Calculated properties

According to HSE06 on r²SCAN geometries, an O atom (bonded to 1 In and 3 Zn; 2.69 Å from the defect) at interstitial H (charge +1; as a hydroxyl; nearest metals Zn at 2.3 Å, Zn at 2.5 Å, Zn at 2.5 Å, Zn at 2.5 Å and In at 2.6 Å) in amorphous In-Zn oxide (In:Zn = 1:3) (remark: such values missed their lab check; a learned potential made the glass) has an oxygen-17 quadrupolar coupling C_Q of 3.30 MHz.
At the HSE06 on r²SCAN geometries level, an O atom (bonded to 2 In and 1 Ga; 3.23 Å from the defect) at an O vacancy (charge +2; the missing O was bonded to 4 In; nearest metals In at 2.2 Å, In at 2.4 Å, In at 2.6 Å, In at 2.7 Å and In at 3.5 Å) in amorphous In-Ga oxide (In:Ga = 2:1) (remark: such values missed their lab check; a learned potential made the glass) shows an oxygen-17 quadrupolar coupling C_Q of 3.79 MHz.
According to HSE06 on r²SCAN geometries, an O atom (bonded to 3 Ga at 1.78 to 2.01 Å) in amorphous Ga2O3 (defect-free, quenched sample 5) (remark: such values missed their lab check; a learned potential made the glass) has an oxygen-17 quadrupolar coupling C_Q of -4.98 MHz.
At the DFT-r2SCAN level, an O atom (bonded to 2 In and 1 Ga; 3.10 Å from the defect) at an O vacancy holding two H (charge 0; as two H on metals; the missing O was bonded to 3 Ga; nearest metals Ga at 1.6 Å, Ga at 2.1 Å, Ga at 2.4 Å, In at 3.3 Å and Ga at 3.4 Å) in amorphous In-Ga oxide (In:Ga = 1:1) (remark: such values missed their lab check; a learned potential made the glass; includes a lasting rearrangement of the glass) shows an oxygen-17 quadrupolar coupling C_Q of 5.15 MHz and a quadrupole asymmetry parameter η of 0.70.
At the DFT-r2SCAN level, an O atom (bonded to 3 In; 3.53 Å from the defect) at an O vacancy holding one H (charge -1; as H on metal; the missing O was bonded to 2 In, 1 Ga and 1 Zn; nearest metals In at 1.7 Å, Ga at 1.8 Å, Zn at 2.3 Å, In at 2.5 Å and Zn at 3.8 Å) in amorphous In-Ga-Zn oxide (In:Ga:Zn = 4:1:1) (remark: such values missed their lab check; a learned potential made the glass; metals trap two of the electrons, and in HSE06 such forms are almost never as stable as charge +1) shows an oxygen-17 quadrupolar coupling C_Q of 4.08 MHz and a quadrupole asymmetry parameter η of 0.34.
At the DFT-r2SCAN level, an O atom (bonded to 4 Zn; 3.54 Å from the defect) at an O vacancy holding one H (charge +1; as H on metal; the missing O was bonded to 4 Zn; nearest metals Zn at 1.9 Å, Zn at 1.9 Å, Zn at 2.1 Å, Zn at 2.6 Å and Zn at 3.2 Å) in a-InZnO (In:Zn = 1:5) (remark: such values missed their lab check; a learned potential made the glass) shows an oxygen-17 quadrupolar coupling C_Q of -3.31 MHz and a quadrupole asymmetry parameter η of 0.26.
At the HSE06 on r²SCAN geometries level, an O atom (bonded to 2 In, 1 Ga and 1 Zn at 2.04 to 2.24 Å) in amorphous oxide with a metal composition of In:Ga:Zn = 1:3:6 (non-defective cell, melt-quench realization 6) (remark: such values missed their lab check; a learned potential made the glass) shows an oxygen-17 quadrupolar coupling C_Q of 2.61 MHz.
At the LAK on r²SCAN geometries level, an O atom (bonded to 4 Ga; 3.18 Å from the defect) at interstitial H (charge +1; as a hydroxyl; nearest metals Ga at 2.3 Å, Ga at 2.4 Å, Ga at 2.7 Å, Ga at 2.9 Å and Ga at 3.1 Å) in a-GaZnO (Ga:Zn = 5:1) (remark: such values missed their lab check; a learned potential made the glass; the sign means little, as η is near 1) shows an oxygen-17 quadrupolar coupling C_Q of -2.65 MHz.
According to HSE06 on r²SCAN geometries, an O atom (bonded to 1 Ga and 3 Zn; 2.62 Å from the defect) at an O vacancy holding one H (charge -1; as H on metal; the missing O was bonded to 1 Ga and 2 Zn; nearest metals Zn at 1.5 Å, Ga at 1.6 Å, Zn at 1.9 Å, Ga at 3.2 Å and Zn at 3.2 Å) in a-GaZnO (Ga:Zn = 1:2) (remark: such values missed their lab check; a learned potential made the glass; metals trap two of the electrons, and in HSE06 such forms are almost never as stable as charge +1) has an oxygen-17 quadrupolar coupling C_Q of -2.21 MHz.
According to LAK on r²SCAN geometries, an O atom (of a hydroxyl; neighbours In at 2.10 Å (which has 5 O), Zn at 2.24 Å (4 O), In at 2.28 Å (6 O); H at 0.975 Å; 0.97 Å from the defect) at interstitial H (charge -1; as a hydroxyl; nearest metals Ga at 2.5 Å, In at 2.6 Å, In at 2.7 Å, Zn at 2.8 Å and In at 2.8 Å) in amorphous oxide with a metal composition of In:Ga:Zn = 3:1:1 (remark: such values missed their lab check; a learned potential made the glass; it may ionize in a larger cell; metals trap two of the electrons, and in HSE06 such forms are almost never as stable as charge +1) has an oxygen-17 quadrupolar coupling C_Q of -5.86 MHz and a quadrupole asymmetry parameter η of 0.08.
At the HSE06 on r²SCAN geometries level, an O atom (bonded to 4 Zn; 3.40 Å from the defect) at an O vacancy holding one H (charge -1; as H on metal; the missing O was bonded to 2 In and 2 Zn; nearest metals In at 2.2 Å, In at 2.3 Å, Zn at 2.4 Å, Ga at 2.9 Å and Zn at 3.0 Å) in amorphous oxide with a metal composition of In:Ga:Zn = 2:1:3 (remark: such values missed their lab check; a learned potential made the glass; it may ionize in a larger cell; metals trap two of the electrons, and in HSE06 such forms are almost never as stable as charge +1) shows an oxygen-17 quadrupolar coupling C_Q of 2.49 MHz.
According to LAK on r²SCAN geometries, an O atom (bonded to 2 In, 1 Ga and 1 Zn; to 3 In and 1 Zn without the defect; 1.91 Å from the defect) at an O vacancy (charge +2; the missing O was bonded to 1 In, 1 Ga and 1 Zn; nearest metals Ga at 1.8 Å, Zn at 2.1 Å, In at 2.4 Å, Zn at 3.3 Å and In at 3.4 Å) in amorphous oxide with a metal composition of In:Ga:Zn = 5:1:3 (remark: such values missed their lab check; a learned potential made the glass) has an oxygen-17 quadrupolar coupling C_Q of 2.28 MHz.
At the DFT-r2SCAN level, an O atom (bonded to 1 Ga and 2 Zn at 1.82 to 1.94 Å) in amorphous In-Ga-Zn oxide (In:Ga:Zn = 5:1:6) (defect-free, quenched sample 5) (remark: such values missed their lab check; a learned potential made the glass) shows an oxygen-17 quadrupolar coupling C_Q of 5.28 MHz and a quadrupole asymmetry parameter η of 0.25.
According to LAK on r²SCAN geometries, an O atom (bonded to 1 Ga and 3 Zn; 3.02 Å from the defect) at an O vacancy holding one H (charge +1; as H on metal; the missing O was bonded to 1 Ga and 2 Zn; nearest metals Ga at 1.7 Å, Zn at 1.9 Å, Zn at 2.1 Å, Ga at 3.2 Å and Zn at 3.2 Å) in a-GaZnO (Ga:Zn = 1:5) (remark: such values missed their lab check; a learned potential made the glass) has an oxygen-17 quadrupolar coupling C_Q of 3.06 MHz.
According to DFT-r2SCAN, an O atom (bonded to 1 In and 2 Ga at 1.85 to 2.07 Å) in amorphous In-Ga oxide (In:Ga = 1:5) (defect-free, quenched sample 7) (remark: such values missed their lab check; a learned potential made the glass) has an oxygen-17 quadrupolar coupling C_Q of 6.35 MHz and a quadrupole asymmetry parameter η of 0.18.
According to DFT-r2SCAN, an O atom (bonded to 2 In and 2 Zn; to 2 In and 3 Zn without the defect; 2.90 Å from the defect) at interstitial H (charge +1; as a hydroxyl; nearest metals Zn at 2.5 Å, Zn at 2.6 Å, Zn at 2.6 Å, Zn at 2.7 Å and Zn at 2.9 Å) in a-InZnO (In:Zn = 1:2) (remark: such values missed their lab check; a learned potential made the glass) has an oxygen-17 quadrupolar coupling C_Q of -2.20 MHz and a quadrupole asymmetry parameter η of 0.53.
At the DFT-r2SCAN level, an O atom (bonded to 1 In and 3 Zn at 1.92 to 2.14 Å) in a-InZnO (In:Zn = 2:1) (non-defective cell, melt-quench realization 6) (remark: such values missed their lab check; a learned potential made the glass) shows an oxygen-17 quadrupolar coupling C_Q of 4.08 MHz and a quadrupole asymmetry parameter η of 0.85.
At the LAK on r²SCAN geometries level, an O atom (bonded to 2 In, 1 Ga and 1 Zn; 3.45 Å from the defect) at an O vacancy holding one H (charge +1; as H on metal; the missing O was bonded to 2 In and 2 Ga; nearest metals In at 2.1 Å, Ga at 2.2 Å, Ga at 2.4 Å, In at 2.5 Å and Zn at 2.9 Å) in amorphous In-Ga-Zn oxide (In:Ga:Zn = 2:3:1) (remark: such values missed their lab check; a learned potential made the glass) shows an oxygen-17 quadrupolar coupling C_Q of -1.99 MHz.
According to DFT-r2SCAN, an O atom (bonded to 2 Ga and 1 Zn; 3.34 Å from the defect) at an O vacancy (charge 0; the missing O was bonded to 2 Ga and 1 Zn; nearest metals Zn at 1.5 Å, Ga at 1.6 Å, Ga at 1.8 Å, Ga at 3.1 Å and Ga at 3.3 Å) in a-GaZnO (Ga:Zn = 2:1) (remark: such values missed their lab check; a learned potential made the glass) has an oxygen-17 quadrupolar coupling C_Q of 4.67 MHz and a quadrupole asymmetry parameter η of 0.29.
At the HSE06 on r²SCAN geometries level, an O atom (bonded to 1 In and 3 Zn at 1.95 to 2.10 Å) in amorphous In-Ga-Zn oxide (In:Ga:Zn = 2:1:2) (defect-free, quenched sample 5) (remark: such values missed their lab check; a learned potential made the glass) shows an oxygen-17 quadrupolar coupling C_Q of 2.15 MHz.
At the HSE06 on r²SCAN geometries level, an O atom (bonded to 1 Ga and 2 Zn; 2.83 Å from the defect) at an O vacancy holding one H (charge +1; as H on metal; the missing O was bonded to 3 Ga; nearest metals Ga at 1.8 Å, Ga at 1.8 Å, Ga at 3.3 Å, Ga at 3.4 Å and Ga at 3.4 Å) in amorphous oxide with a metal composition of In:Ga:Zn = 1:3:2 (remark: such values missed their lab check; a learned potential made the glass) shows an oxygen-17 quadrupolar coupling C_Q of 3.38 MHz.
At the LAK on r²SCAN geometries level, an O atom (bonded to 4 In; 2.79 Å from the defect) at an O vacancy holding two H (charge +2; as one H on metal and a hydroxyl; the missing O was bonded to 4 In; nearest metals In at 2.0 Å, In at 2.3 Å, In at 2.4 Å, In at 2.9 Å and In at 4.0 Å) in amorphous In₂O₃ (remark: such values missed their lab check; a learned potential made the glass) shows an oxygen-17 quadrupolar coupling C_Q of 4.83 MHz.
At the HSE06 on r²SCAN geometries level, an O atom (bonded to 2 In and 1 Zn; to 3 In and 1 Zn without the defect; 3.96 Å from the defect) at an O vacancy (charge +2; the missing O was bonded to 2 In and 1 Zn; nearest metals Zn at 2.3 Å, In at 2.5 Å, In at 2.9 Å, Zn at 3.2 Å and In at 3.2 Å) in amorphous In-Zn oxide (In:Zn = 5:1) (remark: such values missed their lab check; a learned potential made the glass) shows an oxygen-17 quadrupolar coupling C_Q of -4.19 MHz.
At the LAK on r²SCAN geometries level, an O atom (bonded to 1 In and 2 Ga; 2.77 Å from the defect) at an O vacancy holding two H (charge 0; as two H on metals; the missing O was bonded to 1 In and 2 Ga; nearest metals Ga at 2.0 Å, Ga at 2.2 Å, In at 2.3 Å, Ga at 2.8 Å and Ga at 3.5 Å) in a-InGaO (In:Ga = 1:2) (remark: such values missed their lab check; a learned potential made the glass) shows an oxygen-17 quadrupolar coupling C_Q of 4.45 MHz.